1. β-tellurium monoiodide, freestanding sheet, 1-layer: HSE06+D3(BJ) computed direct gap Eg,dir 1.896 eV, hole conductivity effective mass (directional harmonic mean) 0.584 m_0; vs measured: bulk TeI (α, P-1): band gap 1.3 eV (single crystal, electrical conductivity vs temperature)
2. orthorhombic MoO6TeZn (P2_12_12), freestanding sheet, 1-layer: r2SCAN+rVV10 E_vac − E_VBM 8.1 eV
3. trigonal As3B6PSb2 (P3m1), neutral As vacancy defect (site 3 of 3), 48-atom supercell, elemental reference states: DFT-PBEsol formation enthalpy 5.3 eV
4. hexagonal CMo2Ta(11-20) surface (P6_3/mmc), film 7.5 angstroms in thickness: PET-OMat-S (machine-learned potential) surface energy per unit area 2.6 J/m2
5. fergusonite LuNbO4 (C2/c), P substituting for O (3-fold site), 1 in 16: DFT-PBEsol ΔE_sub 7.5 eV
6. low-temperature chromium triiodide, freestanding sheet, 2-layer: r2SCAN+rVV10 net magnetic moment μ 0.8 μB per atom
7. Sc3IrGa5 (P-62m), (10-10) surface, 11.4 Å film: DFT-HSE06 DOS within ~0.2 eV of EF 0.336 states/eV per atom
8. orthorhombic Pb4S4SeSr (Imm2): PET-OMat-S (machine-learned potential) heat of formation -0.9 eV/atom
9. hexagonal ordered ScTe0.5Se0.5 (P6_3/mmc): DFT-PBEsol DOS within ~0.4 eV of EF 0.435 states/eV per atom
10. cubic Co7Ge6Ti4 (Im-3m), Sn substitutional on Ge, 1 out of 12: PET-OMat-S (machine-learned potential) ΔE_sub 1.0 eV
11. tetragonal Cl4Cs2Mg(100) surface (I4/mmm), film 12.6 angstroms in thickness: DFT-HSE06 EA 1.3 eV
12. rhombohedral CuLaO3 (R-3c), Ta substitutional on Cu, 1 out of 8: DFT-r2SCAN DOS within ~0.4 eV of EF 0.254 states/eV per atom
13. triclinic Cd3S5SeZn3 (P1): PBE0 computed widest band gap in the vicinity of the Fermi level 2.808 eV, computed occupied-unoccupied gap 2.808 eV
14. rhombohedral Cu2Rh2Zn3 (R-3m): r2SCAN+SOC DOS within ~0.2 eV of EF 0.417 states/eV per atom
15. cubic Cs2F6FeRb(110) surface (Fm-3m), film 9.7 angstroms in thickness: DFT-r2SCAN net magnetic moment μ 0.5 μB per atom
16. cubic Cu5Sn (F-43m), neutral Cu vacancy defect (16-fold site), supercell of 24 atoms: HSE12s DOS within ~0.4 eV of EF 0.333 states/eV per atom